Simulation summary

TlMoCl6 [R-3m, No. 166]
functional: r2SCAN+U+rVV10
theoretical density: 4.06 g/cm³
energy above the convex hull of competing phases: 101 meV atom⁻¹

CsPbHfF7 [C2/c, No. 15]
functional: GGA-PBE
theoretical density: 6.07 g/cm³
energy above the convex hull of competing phases: 6 meV atom⁻¹
cohesion energy: 5.02 eV atom⁻¹

NaTe3 [P-3c1, No. 165]
functional: a learned potential, harmonic, on a structure that the potential relaxed and DFT didn't
wavenumber of the lowest-lying q = 0 optical phonon computed with an ML potential (negative for an unstable mode): -15 cm⁻¹
highest zone-centre mode wavenumber from an ML force field neglecting LO/TO splitting: 172 cm⁻¹
MLIP-predicted frequency of the softest cell-doubling mode (negative for an unstable mode): 14 cm⁻¹
largest imaginary phonon frequency from a machine-learning potential (given as negative, 0 if none): -15 cm⁻¹
highest phonon wavenumber calculated with a machine-learning force field: 176 cm⁻¹

Cu2TiF8 [P-1, No. 2]
functional: r2SCAN+U
formation energy from the elements: -2.63 eV atom⁻¹

LiV2S4 [C2/m, No. 12], double counting: fixed, kelvin: 600
functional: PBEsol+DMFT at 600 K with a fixed double counting, paramagnetic
paramagnetic DMFT band gap: 0.0 eV
DMFT mass renormalization: 2.1
DMFT Sommerfeld coefficient per mole of formula units: 43.0 mJ/(mol K²)
largest long-time local moment (z component, paramagnetic DMFT): 1.0 Bohr magnetons
largest equal-time local moment ⟨m_z²⟩^(1/2) from dynamical mean-field theory (DMFT): 2.00 Bohr magnetons

MgCuAs [Pmm2, No. 25]
functional: r²SCAN
formation energy from the elements: -0.30 eV atom⁻¹

CoNiSi [P-62m, No. 189]
functional: GGA-PBE
formation energy from the elements: -0.44 eV atom⁻¹

LiCr2Be3 [P63/mmc, No. 194]
functional: r²SCAN
site magnetic moment (max.): 3.00 Bohr magnetons
spontaneous magnetization: 0.00 T
abs((N_↑ − N_↓)/(N_↑ + N_↓)) at EF: 0.0 %
min(E_non-FM) − EFM: -515 meV per magnetic atom

Ni2F7 [Cm, No. 8]
functional: r2SCAN+U
theoretical density: 3.76 g/cm³
energy above the convex hull of competing phases: 95 meV atom⁻¹

lanthanum sulfoiodide [P63mc, No. 186]
functional: r2SCAN+D4
theoretical density: 4.42 g/cm³
lab value: LaSI (orthorhombic, Pbca): density = 5.18 g/cm³ (X-ray density)

Li3SF [R-3c, No. 167]
functional: r²SCAN
atomic volume: 11.5 A^3/atom

RbCoO2 [I-42d, No. 122], transition: Néel
functional: r2SCAN+U linear response
mean-field Néel temperature T_N from linear-response theory: 1106 K
Curie-Weiss temperature from linear response: -1041 K
linear-response magnon bandwidth W: 165 meV
magnon velocity vm calculated by the linear-response method: 50.4 km s⁻¹

LiSrBi [F-43m, No. 216]
functional: r²SCAN
theoretical density: 4.72 g/cm³
cohesion energy: 2.74 eV atom⁻¹

Ca3Ta2Mo2O12 [Pm, No. 6]
functional: r2SCAN+U
site magnetic moment (max.): 1.05 Bohr magnetons
spontaneous magnetization: 0.00 T
min(E_non-FM) − EFM: -14 meV per magnetic atom

RbEuO2 [R-3m, No. 166]
functional: GGA-PBE
formation energy from the elements: -2.27 eV atom⁻¹

Al2CrV2O11 [Cm, No. 8]
functional: r²SCAN
atomic volume: 13.2 A^3/atom

GdCo2Be2 [I4/mmm]
functional: r²SCAN
bulk modulus B: 109 GPa

BaSr2Br6 [P-31m]
functional: r2SCAN+rVV10
atomic volume: 39.3 A^3/atom

ScTh2PSe4 [C2/c, No. 15]
functional: PBEsol, at 300 K with vibrations
atomic volume at 300 K with phonon contributions (PBEsol): 24.50 A^3/atom

VMo2C2 [Cm, No. 8]
functional: r²SCAN
atomic volume: 11.2 A^3/atom

Rb2CuMnCl6 [R-3m]
functional: r2SCAN+U+rVV10
formation energy from the elements: -1.65 eV atom⁻¹

plumbous fluoride [P4/nmm, No. 129]
functional: HSE
theoretical smallest direct gap: 5.42 eV
theoretical density: 8.52 g/cm³
energy above the convex hull of competing phases: 55 meV atom⁻¹
lab value: PbF2 (cubic, Fm-3m): band gap = 5.0 eV; PbF2 (phase not stated): density = 8.44 g/cm³ (298 K)

BaSrBe4As4 [Cmmm]
functional: r²SCAN
atomic volume: 19.2 A^3/atom

MnPd2F6 [P42/mnm, No. 136]
functional: r2SCAN+U
site magnetic moment (max.): 4.19 Bohr magnetons
spontaneous magnetization: 0.00 T
min(E_non-FM) − EFM: -92.6 meV per magnetic atom

Mn3F8 [P2, No. 3]
functional: r2SCAN+U
site magnetic moment (max.): 4.14 Bohr magnetons
spontaneous magnetization: 1.06 T

RbReO4 [I-42m]
functional: r²SCAN
formation energy from the elements: -2.01 eV atom⁻¹
lab value: RbReO4 (I41/a): formation enthalpy = -256.9 kcal/mol (298 K)

Ba2GdBiO6 [R-3, No. 148]
functional: r²SCAN
remark: the magnetic order is undecided
total magnetic moment per atom: 0.00 μB/atom

Th2ZnAl3 [P6/mmm, No. 191]
functional: r²SCAN
theoretical density: 7.29 g/cm³
energy above the convex hull of competing phases: -18 meV atom⁻¹
cohesion energy: 4.49 eV atom⁻¹
electronic DOS g(EF): 0.46 per eV per atom

ZrTi2Sn [P42/mmc, No. 131]
functional: r²SCAN
atomic volume: 19.7 A^3/atom

LiZrRhSn [F-43m, No. 216]
functional: r²SCAN
formation energy from the elements: -0.83 eV atom⁻¹

KCl2 [C2/m, No. 12]
functional: HSE
theoretical smallest direct gap: 3.76 eV

stannous chlorophosphate [Ama2, No. 40]
functional: r2SCAN+rVV10
shear elastic modulus: 23 GPa
elastic modulus: 57 GPa